According to PBEsol, A15 Ti3Sb has a calculated band gap of 0.00 eV. In the lab, it shows a band gap of 0 eV (A15, a metal, no gap).